Computed values

We ran HSE06 on r2SCAN geometries on an In atom (neighbours O at 2.05, 2.07, 2.10, 2.28 and 2.48 Å; nearest metal Zn at 3.26 Å; 3.89 Å from the defect) at an O vacancy (charge +1; the missing O was bonded to 1 Ga and 3 Zn; nearest metals Zn at 1.8 Å, Zn at 1.9 Å, Zn at 2.6 Å, Ga at 3.0 Å and In at 3.4 Å) in amorphous InGaZnO4 (a-InGaZnO4) (remark: a learned potential made the glass; this form is never the stable one in HSE06) and found that its net s spin on the atom (in its PAW sphere) is 0.002 electrons, its net p spin on the atom (in its PAW sphere) is -0.001 electrons and its net d spin on the atom (in its PAW sphere) is 0.000 electrons.